non-crystalline In–Ga–Zn oxide with [In]:[Ga]:[Zn] = 1:3:2, O atom (bonded to 1 In, 1 Ga and 2 Zn; 3.49 Å from the defect) at interstitial H (charge -1; as H on metal; nearest metals Zn at 1.8 Å, In at 2.0 Å, Zn at 2.0 Å, Ga at 3.1 Å and Zn at 3.6 Å) by LAK on r²SCAN geometries (remark: such values missed their lab check; a learned potential made the glass; usually not the lowest form at this charge; includes a lasting rearrangement of the glass) => quadrupole coupling C_Q of ¹⁷O 3.15 MHz
gallium mononitride (space group P63mc, hexagonal), brittle cleavage along a (10-10) sheet of B solutes occupying Ga lattice sites, wurtzite-type, 1 B per 4 planar primitive cells (1.51 at./nm²), electrically neutral cell, fracture through the 1.84 Å gap between atomic planes, Ga and N in the outermost layer of each face by HSE06 on r²SCAN geometries (remark: not checked against measurements) => change in the relaxed work of separation per B atom (its segregation energy from the crystal to the new surface, negative if it embrittles) -1.81 eV, relative change in the relaxed work of separation (from the pure crystal's) -12.2 %, relaxed work of separation (both faces together) 3.14 J/m²
bare (110) face of AlAs, reaction H2Se(g) → SeH* + H* (dissociative adsorption; SeH goes to the Al atom and H to the As atom) at two bonded surface atoms (bare Al and bare As), calculated in a cell of 1.36 square nanometers by r²SCAN+rVV10 (remark: this method missed its lab check on barriers) => activation barrier (from the adsorbed state) 0.72 eV, transition-state energy (relative to the separated reactants) -0.36 eV, reverse barrier 1.01 eV
amorphous Ga-Zn oxide (Ga:Zn = 1:1), Ga atom (bonded to 5 O; to 4 O without the defect; 3.31 Å from the defect) at an O vacancy (charge +2; the missing O was bonded to 2 Ga and 2 Zn; nearest metals Ga at 1.9 Å, Zn at 2.2 Å, Zn at 2.3 Å, Ga at 3.3 Å and Zn at 3.6 Å) by r2SCAN (remark: such values missed their lab check; a learned potential made the glass; includes a lasting rearrangement of the glass) => quadrupole coupling C_Q of ⁷¹Ga -14.1 MHz, field-gradient asymmetry η 0.58
amorphous HfO2 with 6.7 OH groups/nm², adsorbed product of the step O-H* + O-HfCl3* → (O)2HfCl2* + HCl (earlier: HfCl4 binds at O-H and loses Cl as HCl), adsorbed at an areal density of 0.84/nm² by r²SCAN on r²SCAN+rVV10 geometries (remark: one small patch, and a learned potential made the glass; the product may have lower forms) => shift of the vacuum level by the adsorbate (relative to the adsorbate-free surface) 0.97 eV
non-crystalline In–Ga–Zn oxide with [In]:[Ga]:[Zn] = 1:2:1, Ga atom (bonded to 5 O; 2.51 Å from the defect) at interstitial H (charge -1; as a hydroxyl; nearest metals Ga at 2.2 Å, Zn at 2.4 Å, Zn at 2.5 Å, Ga at 2.5 Å and Zn at 2.6 Å) by HSE06 on r²SCAN geometries (remark: such values missed their lab check; a learned potential made the glass; metals trap two of the electrons, and in HSE06 such forms are almost never as stable as charge +1; includes a lasting rearrangement of the glass) => quadrupole coupling C_Q of ⁷¹Ga 9.2 MHz
short-circuited capacitor of tetragonal P4mm KNbO3(001) with Ni-terminated NiAl(001) electrodes, 16 cation planes, NbO2/KO terminated (bottom/top), CsCl-type NiAl electrodes strained to the film, abrupt monodomain model, P pointing toward the top interface by RPBE on r²SCAN+rVV10 geometries (remark: not checked against measurements; sensitive to the k-mesh; carriers spilled into the film in r2SCAN+rVV10, so barriers and fields reflect a pinned band edge, not the interface) => out-of-plane electric field in the film (negative if it opposes the polarization) -0.4 MV/cm
rupture of the Si–N bond of Si(NH2)F2-N(SiH3)2 (a molecular model of silicon nitride) by the OH⁻ anion together with the N(CH3)4⁺ cation in water, extra explicit H2O: 3, etchant: 1 mol/L, preassociated, mechanism: associative by LC-ωPBE-D3(BJ)/SMD//B3LYP-D4 (remark: this method missed its lab check; in ωB97M-V/SMD it lies below a neighboring minimum, so is no barrier from that side) => Gibbs energy of the third transition state relative to the separated reactants (H transfer, 25 °C) -10.9 kJ/mol
the product complex of the gas-phase ligand exchange Ti(N(CH3)2)2Cl2 + Si2H6 → TiH(N(CH3)2)Cl2 + CH3N(CH3)SiH2SiH3, singlet by ωB97X-D3(BJ) => Ti-N distance (bond that the reaction breaks) 2.33 Å, Ti-N Mayer bond order (bond that the reaction breaks) 0.32, Si-H distance (bond that the reaction breaks) 2.99 Å, Si-H Mayer bond order (bond that the reaction breaks) 0.00, Ti-H distance (bond that the reaction forms) 1.68 Å, Ti-H Mayer bond order (bond that the reaction forms) 0.87
hexagonal boron nitride, complex of a B antisite on the N site and N-site C (BN–CN), at the experimental lattice parameters, charge state +1 by r2SCAN (remark: such values missed their lab check, which had only other elements) => initial-state B 1s binding-energy shift from the perfect crystal (one atom 0.8 Å from the defect's centre) 0.78 eV, initial-state B 1s binding-energy shift from the perfect crystal (one atom 1.3 Å from the defect's centre) 1.33 eV, initial-state B 1s binding-energy shift from the perfect crystal (one atom 1.9 Å from the defect's centre) 1.00 eV, initial-state B 1s binding-energy shift from the perfect crystal (one atom 2.0 Å from the defect's centre) 0.08 eV, initial-state B 1s binding-energy shift from the perfect crystal (one atom 2.5 Å from the defect's centre) 2.10 eV, initial-state B 1s binding-energy shift from the perfect crystal (one atom 2.6 Å from the defect's centre) 2.14 eV
gaseous SiF3(acac), name: (acetylacetonato)trifluorosilane by binary-encounter-Bethe (BEB) theory on G0W0 levels//ωB97X-D3(BJ) (remark: not checked against measurements) => total electron-impact ionization cross section at 12 eV 0.213 Å², total electron-impact ionization cross section at 15 eV 0.955 Å², total electron-impact ionization cross section at 20 eV 4.39 Å², total electron-impact ionization cross section at 30 eV 10.8 Å², total electron-impact ionization cross section at 50 eV 17.2 Å², total electron-impact ionization cross section at 70 eV 19.4 Å²
polar orthorhombic (Pca21) HfO2 with Mg on 6.25% of the cation sites and compensating vacancies on 3.12% of the O sites, (111) film, ε_xx = ε_yy = 0%, single SQS cell (Hf30Mg2O62), lowest unconstrained switching pathway found, 32 f.u. switched by r2SCAN (remark: not checked against measurements) => switching barrier 39.5 meV per formula unit